Simulation summary

r2SCAN run on orthorhombic InScYN3 (#44), (010) face, 4.7-Å-thick slab finished: avg. NN distance r_NN = 2.253 Å, slab thickness between the outermost nuclei = 2.591 Å, minimum distance between any two atoms = 2.160 Å
WC run on cubic PbCdNa2 (#216), (110) face, 10.6-Å-thick slab (remark: doubtful) finished: electronic DOS in a window of about ±0.2 eV centered on the Fermi energy = 0.146 states/eV per atom
PBE run on rhombohedral ZnCdTe2 (#160) finished: heat of formation = -0.45 eV per atom
PBE run on tetragonal TiZrSr2O6 (#87), (100) face, 11.4-Å-thick slab finished: avg. NN distance r_NN = 2.059 Å, slab thickness between the outermost nuclei = 10.53 Å, minimum distance between any two atoms = 1.778 Å